| Crystal | Space group | Theory | Remark | Heat of formation [eV/atom] | observed |
|---|---|---|---|---|---|
| MoU$_2$ | I4/mmm, tetragonal | hybrid DFT (HSE06) | - | 0.10 | - |
| CaMnAsH | P4/nmm | DFT (PBEsol) | - | -0.65 | - |
| θ-Ni2Si | P63/mmc | WC | doubtful: it includes the strain energy of another functional's geometry | -0.54 | Ni2Si (anti-PbCl2 type, low-temperature form, Pnma): formation enthalpy = -132 kJ/mol (298 K) |
| Ge$_2$SnO$_4$ | C2/m, monoclinic | SCAN | doubtful: it includes the strain energy of another functional's geometry | -1.49 | - |
| Cu$_6$Rh$_2$Mn | C2/m, monoclinic | DFT (PBEsol) | - | 0.01 | - |
| HfZr2Ru4Ge2Si2 | Immm | DFT (PBEsol) | - | -0.76 | - |
| Cr$_2$MgSrO$_8$ | I$\bar{4}$m2, tetragonal | DFT (r2SCAN) | - | -2.30 | - |
| CsCN | Pmmn | DFT (r2SCAN) | - | -0.41 | CsCN (Pm-3m): formation enthalpy = -27 kcal/mol (298 K) |